When amorphous InGaZnO4 of low density (5.24 g/cm³) (defect-free, quenched sample 4) is calculated with LAK ΔSCF on r2SCAN geometries (remark: such values missed their lab check; a learned potential made the glass), the change in the mean binding-energy difference O 1s less In 3d (relative to crystalline In2O3) is 0.17 eV, the change in the mean binding-energy difference O 1s less Ga 2p (relative to crystalline β-Ga2O3) is -0.17 eV and the change in the mean binding-energy difference O 1s less Zn 2p (relative to crystalline ZnO) is -0.24 eV.